Simulation summary

[r²SCAN+rVV10] cubic HoHg(100) on tetragonal AlInP2(001) [zincblende (100)] (remark: this method failed a lab check: work of separation): interface separation energy = 2.52 J m⁻²
[r²SCAN+rVV10] I4/mmm Ca4Bi2O(001) on P-3m1 ZrSe2(0001): interface separation energy = 0.584 J m⁻², minimum interfacial distance = 2.98 Å, interface dipole potential = -1.17 eV
[r²SCAN+rVV10] Pm-3m LaAlO3(110) on F-43m HfPdSn(110): interface separation energy = 1.86 J m⁻², minimum interfacial distance = 1.98 Å, interface dipole potential = -0.513 eV
[r²SCAN+rVV10] C2/m BiSe2(10-1) on P-3m1 CaZn2P2(0001): interface separation energy = 0.652 J m⁻², minimum interfacial distance = 2.47 Å, interface dipole potential = -0.124 eV